Calculated properties

compound	symmetry	system	theory	remark	result
half-Heusler TiPdGe	-	-	SCAN	doubtful: it includes the strain energy of another functional's geometry	formation energy from the elements -0.81 eV atom⁻¹
ZnAl2O4 spinel	Fd-3m	-	HSE06	-	electron effective mass 0.37 m_e
triclinic Ag2Mo2O7	-	+2% biaxial strain parallel to (100), zero out-of-plane strain	r²SCAN+rVV10	-	electron effective mass 1.94 m_e
C17Fe5NiO16	P-1, triclinic	-	rVV10	-	formation energy from the elements -0.76 eV atom⁻¹